{"formula": "zirconium disilicide", "sg": "Cmcm", "xc": "SCAN", "C33 [GPa]": 297, "C44 [GPa]": 109, "C66 [GPa]": 113}
{"formula": "C14 Mn₂Sc", "xc": "BLYP", "remark": "in its own antiferromagnetic order", "net spin moment [μ_B/atom]": 0.00}
{"formula": "blue bronze Mo₁₀K₃O₃₀", "xc": "vdW-DF3-opt2", "longitudinal sound velocity [km/s]": 4.91, "transverse speed of sound [km/s]": 2.93, "Debye temp. [K]": 367, "experimental value": "K0.30MoO3 (alloy, C2/m): Debye temperature = 320 K (calorimetric, low-temperature specific heat)"}
{"formula": "zero-dimensional perovskite tetracesium lead hexabromide", "xc": "revPBE+D3", "remark": "the highest polar mode's", "TO phonon frequency at Γ [cm^-1]": 102}
{"formula": "YMnO3", "sg": "P63cm", "xc": "BEEF-vdW", "a-axis lattice constant [Å]": 6.191, "c-axis length [Å]": 11.542, "experimental value": "a = 6.136, c = 11.387 Å (hexagonal, polycrystal, 298 K, X-ray diffraction)"}
{"formula": "skutterudite iridium triantimonide", "xc": "PBE+D3", "longitudinal sound velocity [km/s]": 4.55, "transverse speed of sound [km/s]": 2.61, "Debye temp. [K]": 294, "experimental value": "longitudinal speed of sound = 4675 m/s (skutterudite, 298 K, ultrasonic), transverse speed of sound = 2717 m/s, or 2.717 km/s (skutterudite, 298 K, ultrasonic), Debye temperature = 303 K (skutterudite)"}
{"formula": "sodium tungstate", "sg": "Fd3̄m", "xc": "optB86b-vdW", "a-axis lattice constant [Å]": 9.132, "experimental value": "a = 9.13 Å (spinel, 298 K)"}
{"formula": "Na2CdGe2Se6", "sg": "Cc", "case": "on the r2SCAN+rVV10 structure", "xc": "DD-r²SCANH with spin-orbit coupling", "computed band gap [eV]": 2.92}